Calculated properties

| compound | case | functional | remark | result |
|---|---|---|---|---|
| excess V atom in non-crystalline Mo2C | relaxed from the largest voids, mean over sites | DFT-r2SCAN | this method missed its lab check; a learned potential made the glass; single hops understate the barrier to diffusion | minimum migration energy for one hop 2.07 eV; solution energy at the saddle point of the lowest-barrier hop, relative to bulk V 2.12 eV |
| excess Nb atom in non-crystalline Ni55W45 | relaxed from the largest voids, mean over sites | RPBE on r2SCAN geometries | the same calculation in r2SCAN missed its lab check; a learned potential made the glass; other atoms move most in some hops; single hops understate the barrier to diffusion | minimum migration energy for one hop 2.47 eV |
| excess Ti atom in non-crystalline Ru50Zr50 | relaxed from the largest voids, mean over sites | DFT-r2SCAN | this method missed its lab check; a learned potential made the glass; some hops end in hardly any well; single hops understate the barrier to diffusion | minimum migration energy for one hop 1.14 eV |
| an extra Pd atom in amorphous W50Si20N30 | relaxed from the largest voids, mean over sites | PBEsol on r2SCAN geometries | the same calculation in r2SCAN missed its lab check; a learned potential made the glass; other atoms move most in some hops; single hops understate the barrier to diffusion | minimum migration energy for one hop 1.52 eV; solution energy at the saddle point of the lowest-barrier hop, relative to bulk Pd 1.32 eV |
| an extra Re atom in amorphous TiSi | relaxed from the largest voids, mean over sites | PBEsol on r2SCAN geometries | the same calculation in r2SCAN missed its lab check; a learned potential made the glass; single hops understate the barrier to diffusion | minimum migration energy for one hop 1.43 eV; solution energy at the saddle point of the lowest-barrier hop, relative to bulk Re 1.53 eV |
| excess P atom in non-crystalline Zr41Si11N48 | relaxed from the largest voids, mean over sites | DFT-r2SCAN | this method missed its lab check; a learned potential made the glass; single hops understate the barrier to diffusion | minimum migration energy for one hop 0.95 eV; solution energy at the saddle point of the lowest-barrier hop, relative to bulk P 0.57 eV |
| excess Pt atom in non-crystalline MoN | relaxed from the largest voids, mean over sites | PBEsol on r2SCAN geometries | the same calculation in r2SCAN missed its lab check; a learned potential made the glass; other atoms move most in some hops; single hops understate the barrier to diffusion | minimum migration energy for one hop 1.42 eV |
| excess W atom in non-crystalline Cu50Zr50 | relaxed from the largest voids, mean over sites | DFT-r2SCAN | this method missed its lab check; a learned potential made the glass; other atoms move most in some hops; single hops understate the barrier to diffusion | minimum migration energy for one hop 0.91 eV |
| excess Ti atom in non-crystalline Ti38B25N37 | relaxed from the largest voids, mean over sites | DFT-r2SCAN | this method missed its lab check; a learned potential made the glass; other atoms move most in some hops; the glass settled further at some sites; single hops understate the barrier to diffusion | minimum migration energy for one hop 2.27 eV; solution energy at the saddle point of the lowest-barrier hop, relative to bulk Ti 0.62 eV |
| excess Be atom in non-crystalline Ni50Ta50 | relaxed from the largest voids, mean over sites | PBEsol on r2SCAN geometries | the same calculation in r2SCAN missed its lab check; a learned potential made the glass; single hops understate the barrier to diffusion | minimum migration energy for one hop 1.24 eV |
| excess Pt atom in non-crystalline Pd80Si20 | relaxed from the largest voids, mean over sites | RPBE on r2SCAN geometries | the same calculation in r2SCAN missed its lab check; a learned potential made the glass; some hops end in hardly any well; single hops understate the barrier to diffusion | minimum migration energy for one hop 0.80 eV |
| an extra Sb atom in amorphous Ni50Ta50 | relaxed from the largest voids, mean over sites | PBEsol on r2SCAN geometries | the same calculation in r2SCAN missed its lab check; a learned potential made the glass; other atoms move most in some hops; single hops understate the barrier to diffusion | minimum migration energy for one hop 1.93 eV |
| excess V atom in non-crystalline Ta4N | relaxed from the largest voids, mean over sites | PBEsol on r2SCAN geometries | the same calculation in r2SCAN missed its lab check; a learned potential made the glass; some hops end in hardly any well; single hops understate the barrier to diffusion | minimum migration energy for one hop 1.97 eV; solution energy at the saddle point of the lowest-barrier hop, relative to bulk V 1.86 eV |
| excess Ge atom in non-crystalline ZrB2 | relaxed from the largest voids, mean over sites | PBEsol on r2SCAN geometries | the same calculation in r2SCAN missed its lab check; a learned potential made the glass; single hops understate the barrier to diffusion | minimum migration energy for one hop 1.93 eV; solution energy at the saddle point of the lowest-barrier hop, relative to bulk Ge 2.58 eV |
| excess Zn atom in non-crystalline Ta50N32O18 | relaxed from the largest voids, mean over sites | RPBE on r2SCAN geometries | the same calculation in r2SCAN missed its lab check; a learned potential made the glass; the glass settled further at some sites; single hops understate the barrier to diffusion | minimum migration energy for one hop 0.85 eV; solution energy at the saddle point of the lowest-barrier hop, relative to bulk Zn 2.13 eV |
| excess Ge atom in non-crystalline Ru80P20 | relaxed from the largest voids, mean over sites | RPBE on r2SCAN geometries | the same calculation in r2SCAN missed its lab check; a learned potential made the glass; other atoms move most in some hops; single hops understate the barrier to diffusion | minimum migration energy for one hop 1.02 eV |